DFT results

Formula	Space group	Case	Theory	Surface energy [J/m2]
AlIr2O6	P42/mnm	(103) surface	r2SCAN meta-GGA	2.0
(001)-oriented PbFCl-type lead fluoride iodide surface	-	-	r²SCAN+rVV10	0.1
(100)-oriented TaIrAu surface	Pnma, no. 62	-	r2SCAN meta-GGA	1.8
(001)-oriented Ba$_5$Pt$_2$Ga$_2$O$_5$ surface	I4/mmm, no. 139	-	r2SCAN meta-GGA	0.5